| Crystal | Case | Theory | Substitution energy [eV] |
|---|---|---|---|
| scheelite-type strontium chromate | Mo$_{Cr}$, 1 in every 4 substituted | r2SCAN+rVV10 | -1.23 |